Computed values

Crystal, Space group, Theory, Remark, Specific surface energy [J/m^2]
Hf3 N1 Os2 Re1(111), "Fd-3m, #227", DFT-r2SCAN, -, 2.70
orthorhombic LaVO3(211), -, DFT-r2SCAN, perhaps lowered by a distortion, 1.32
luzonite-type In0.25Ga0.75As(210), -, DFT-r2SCAN, -, 0.86
Al3 Fe1 Nb1 Sc1(001), "Cm, #8", DFT-r2SCAN, -, 1.79